Simulation summary

1. SiO2(101) (α-cristobalite, 4.9 single silanols/nm²), gain peak (mostly the symmetric C-H stretch of CH3 bonded to Ga) in the infrared difference spectrum (after less before, reacting groups only, field normal to the surface, 20 cm-1 line width) of the step O-SiMe3* + GaMe3 → O-GaMe2* + SiMe4 (earlier: SiMe3(NMe2) binds at O-H and loses NMe2 as HNMe2), 1.6 nm² per periodic cell: r2SCAN+rVV10 (remark: not checked against measurements; the product may have lower forms) increase in infrared intensity per cell (equivalent single line of the same height) 2.7 km/mol
2. α-Al2O3 in R-3c, substitutional Mn impurity at the Al site (Mn_Al), charge +1, spin 3/2, about C3 symmetry, nucleus: Al with 6 O at 1.83 to 2.02 Å, 2.66 Å from the atom with the most spin: r2SCAN on HSE06 geometries (remark: the isotropic part lacks core polarization) isotropic hyperfine parameter a for ²⁷Al 2.07 MHz, ²⁷Al anisotropic hyperfine constant b (A∥ = a + 2b) 1.04 MHz